First-principles data

amorphous HfO2 with 6.7×10¹⁴ OH/cm², reaction O-H* + Hf(NMe2)4 → O-Hf(NMe2)3* + HNMe2 (Hf(NMe2)4 = tetrakis(dimethylamido)hafnium) at a full inhibitor layer of acetylacetone (enol) (bound by Hacac + OH* → C5H7O2* + H2O; 3.3 per nm²), less one molecule per cell,, 1.19 nm² supercell by rev-vdW-DF2//r²SCAN+rVV10 (remark: not checked against measurements; a surface atom is drawn up, over an unknown barrier; one patch of a glass that a learned potential made) => ΔE_rxn (separated reactants → adsorbed products) -0.24 eV, net reaction energy with reactants and products at infinite separation 0.19 eV